Calculated properties

| crystal | space group | case | functional | remark | result |
|---|---|---|---|---|---|
| ordered Sn0.5Ge0.25Si0.25 | R3m | neutral Sn-on-Ge antisite defect (SnGe), 28-atom cell, from the pure elements | PBE+D3(BJ) | doubtful: it includes the strain energy of another functional's geometry | E_form 0.18 eV |
| AlIn3Ga2N6 | P1 | - | PBE | - | electron effective mass 0.10 mₑ |
| CsBaI3 | Pnma | (010) surface, 10.5 Å film | PBEsol | - | specific surface energy 0.19 J m⁻² |
| TiTaSi2 | P-6m2 | - | LDA | - | E_f -0.44 eV atom⁻¹ |